{"compound": "gaseous AlHI⁻", "system": "singlet, anion of: hydridoiodoaluminium", "method": "ωB97X-D3(BJ)", "ZPVE [eV]": 0.145}
{"compound": "gaseous InCl2(OH2)", "system": "name: aquadichloroindium", "method": "ωB97X-D3(BJ)", "ZPVE [eV]": 0.730, "lowest harmonic vibrational frequency [cm-1]": 82, "largest harmonic wavenumber [cm-1]": 3866}
{"compound": "gaseous Ga(OH)3⁻", "system": "doublet, anion of: trihydroxogallium", "method": "ωB97X-D3(BJ)", "ZPVE [eV]": 1.046, "lowest harmonic vibrational frequency [cm-1]": 136, "largest harmonic wavenumber [cm-1]": 3867}
{"compound": "gaseous Sn(OH)4", "system": "name: tetrahydroxotin", "method": "ωB97X-D3(BJ)", "ZPVE [eV]": 1.449}